DFT results

We ran DFT-HSE06 on the (110) surface of CsRb4Br5 [I4/mmm] (13.9 Å film) and found that its surface energy is 0.1 J/m2.